First-principles data

- CrAgLi2F8 (No. 65): r²SCAN+U E_form -2.51 eV per atom
- Pb4SiO4Br4 (No. 14): r²SCAN average Bader volume per Pb atom 25.0 Å3, average Bader volume per Si atom 2.9 Å3, average Bader volume per O atom 15.8 Å3, average Bader volume per Br atom 36.3 Å3
- NpTl2GeS4 (No. 10): r²SCAN+rVV10 shifted to the HSE06 gap static refractive index n(0) 3.09, optical permittivity ε_opt 9.53, index of refraction at 589 nm 3.43, double refraction at long wavelengths 0.113, double refraction for 589 nm light 0.059, optical absorption edge at 1 μm⁻¹ (direct transitions only) 1.58 eV
- KDy(C2O4)(SO4)·H2O (No. 14): r²SCAN+rVV10 me* 3.80 m0
- HfZr2C3 (P-3m1): r²SCAN density of states at the Fermi energy 0.13 per eV per atom
- Zn2SrBa3 (No. 99): r²SCAN+rVV10 plasma energy 3.04 eV, rms Fermi velocity ⟨v_F²⟩^(1/2) 4.09 ×10⁵ m/s, ρ0λ product 23.1 ×10⁻¹⁶ Ω m², lowest Drude plasma frequency 2.09 eV, ωp,max 3.41 eV, electrical resistivity times electron mean free path (ρ·λ) for transport along the best axis 18.5 ×10⁻¹⁶ Ω m²
- InZn2Sc (No. 123): r²SCAN E_form -0.33 eV per atom
- In5CuSe8 (No. 5): r²SCAN+rVV10 shifted to the HSE06 gap static refractive index n(0) 2.75, optical permittivity ε_opt 7.56, index of refraction at 589 nm 3.06, double refraction at long wavelengths 0.071, double refraction for 589 nm light 0.109, optical absorption edge at 1 μm⁻¹ (direct transitions only) 1.13 eV
- BeLaRbSe3 (No. 63): r²SCAN+rVV10 E_form -1.63 eV per atom
- TaNpBaO6 (No. 163): r²SCAN V/N 16.9 Å3/atom
- Au4MgY2La (No. 166): r²SCAN Mg–Au nearest-neighbor distance 2.78 angstrom, Y–Au nearest-neighbor distance 2.96 angstrom, La–Au nearest-neighbor distance 3.15 angstrom
- FeMoP2 (No. 194): r²SCAN K0 189 GPa